Simulation summary

Compound & System & Functional & Remark & Result \\
\hline
homogeneous gas-phase protolytic reaction between BBrI2 and HI producing BI3 and HBr & - & PW6B95-D3(BJ)//ωB97X-D3(BJ) & - & ΔH of reaction at 298 K 13.2 kJ mol⁻¹ \\
homogeneous gas-phase protolytic reaction between Si(CH3)2(OH)2 and H2O producing Si(CH3)(OH)3 and CH4 & - & CCSD(T)//ωB97X-D3(BJ) & - & ΔH of reaction at 298 K -115.7 kJ mol⁻¹ \\
gas-phase ligand exchange Ni(acac)2 + Al(CH3)3 → Ni(acac)(CH3) + Al(acac)(CH3)2 & acac: acetylacetonate & PW6B95-D3(BJ)//ωB97X-D3(BJ) & not checked against measurements; a ground state's spin is unsure & ΔH of reaction at 298 K -72.2 kJ mol⁻¹ \\
the gas-phase reaction cyclo[CH2CH2CHCHCHCHCHCH] → cyclo[CCCH2CH2CHCHCHCH] + H2 & - & CCSD(T)//PBE0-D3(BJ) & not checked against measurements & molar reaction enthalpy at 298 K 133.4 kJ mol⁻¹ \\